First-principles data

* gas-phase abstraction from Zn(C2H5)2 by NH2 to form Zn(CH3CH)(C2H5) and NH3: ωB97X-D3(BJ) Hirshfeld charge on the Zn in the first product 0.45 e, N-H distance (new bond in the second product) 1.01 Å, N-H Mayer bond order (new bond in the second product) 1.00, Hirshfeld charge on the N in the second product -0.33 e